crystal	space group	system	theory	ΔE_sub [eV]
monoclinic ZrNi2Al5	C2/m	substitutional Sc impurity at the Zr site, 1 of 4 replaced	PBEsol	0.36